Computed values

compound, case, functional, remark, "ΔΔE_TS (covered − clean, each vs. gas phase) [eV]"
the reaction H2O* + Br* → HBr* + OH* on Mo(321) precovered with 6.3 Br per nm², 1.11 nm² cell, RPBE//rev-vdW-DF2, the saddle has no imaginary mode on a rigid slab; the saddle is mainly another motion than the bond's breaking; it binds differently on the clean surface, 1.26
CH₃CH₂I(ads) → CH₂CH₂I(ads) + H(ads) on Ru(0001) at a CO precoverage of 9.8 nm⁻², simulation cell of 1.02 nm² in the surface plane, RPBE//rev-vdW-DF2, "only an estimate, as no saddle converged; the clean surface's value is doubtful; further bonds break past the saddle", 2.35
reaction Ir(C2H4)2(Cp)* → Ir(C2H4)2* + (Cp)* on Ir(111) precovered with 5.0 O per nm², simulation cell of 1.61 nm² in the surface plane, RPBE//rev-vdW-DF2, the clean surface's value is doubtful; the saddle is mainly another motion than the bond's breaking, 0.92
the reaction Rh(MeCp)(chd)* + O* → Rh(cyclo[C(CH2)CHCHCHCH])(chd)* + OH* on Rh(111) precovered with 7.6 O per nm², "1.57 nm² cell, chd: 1,3-cyclohexadiene", r2SCAN+rVV10//rev-vdW-DF2, "the same calculation in rev-vdW-DF2 missed its lab check on clean surfaces' barriers; the layer has a lower arrangement that the search missed; the layer rearranges into a higher form than its reference, and a lower one may exist; the search may have missed a lower arrangement of the layer; the slab's lower magnetic state isn't used; it binds differently on the clean surface; the clean surface's cell may differ in width", 1.18